Calculated properties

Within r2SCAN, trigonal ordered Sr0.5Ca0.5AuAl [P-3m1] is found to have a computed VBM–CBM gap of 0.00 eV.

Mg2Al2S3Te2 [P-3m1] was studied in HSE06+BSE, where its n(589 nm) with excitonic effects equals 2.704.